* MgO(001) [Fm-3m, No. 225], 10.5 Å slab: WC ionization potential (IP) 5.22 eV [measured: MgO (Fm-3m): ionisation energy = 6.7 eV (MIES)]
* GaInP2(11-20) [P3m1, No. 156], 6.1 Å slab: GGA-PBE ionization potential (IP) 5.52 eV
* SnHf2S6 [C2/m, No. 12], sheet, 1 ML: PW91 ionization potential (IP) 6.56 eV
* Zn5S3SeTe(100) [Imm2, No. 44], 3.9 Å slab: GGA-PBEsol ionization potential (IP) 5.08 eV